Calculated properties

CoPt<sub>2</sub> (space group I4/mmm), (001) biaxial strain, ε<sub>∥</sub> = +2%, ε<sub>⊥</sub> = 0 by LDA → net magnetic moment 0.86 μB per atom
Mn2AgSnS4 (space group I-42m) by GGA-PBEsol → net magnetic moment 0.00 μB per atom
cobalt thiogallate (space group I-4), parallel spin alignment by HSE → net magnetic moment 0.43 μB per atom
Ca<sub>6</sub>AlFeO<sub>2</sub> (space group Fm-3m) by MGGAC (remark: doubtful) → net magnetic moment 0.50 μB per atom
Sr<sub>2</sub>FeO<sub>3</sub>H (space group Immm) by r2SCAN+rVV10 → net magnetic moment 0.58 μB per atom
CePtIn<sub>2</sub> (space group Cmcm) by optPBE-vdW → net magnetic moment 0.16 μB per atom
MgV<sub>2</sub>O<sub>4</sub> (space group I4<sub>1</sub>/amd), P = 10 GPa by HSE → net magnetic moment 0.00 μB per atom
nickel gallium sulfide (space group C2/m), (001) biaxial strain, ε = -3% by HSE06+D3(BJ) → net magnetic moment 0.00 μB per atom